First-principles data

Task: estimate the r2SCAN meta-GGA result for ZrTi₃NbN₅ [I4mm, No. 107] ((001) plane strained biaxially by +1.5%).
Answer: D(E) averaged from about 0.2 eV below to about 0.2 eV above E_F 0.426 states/eV per atom, strain energy per atom 8.789 meV/atom and average in-plane normal stress (+ tensile, − compressive) 8.903 GPa

Q: What does RPBE give for Ge₂SbGaTe₅ [P3m1, No. 156]?
A: The D(E) averaged from about 0.2 eV below to about 0.2 eV above E_F is 0.258 states/eV per atom.